First-principles data

Nb3SnO6 in P6322 by DFT-r2SCAN → ΔEf -2.37 eV atom⁻¹
In4CuPd3La2 in P-4m2 by rMS-RPBEl (remark: doubtful: it includes the strain energy of another functional's geometry) → ΔEf -0.61 eV atom⁻¹
NbMoS4 in Pmmn by DFT (LDA) → ΔEf -1.27 eV atom⁻¹
PdRbCsSe2 in C2/m, C2/m order with 36% unlike pairs by DFT-PBEsol → ΔEf -0.90 eV atom⁻¹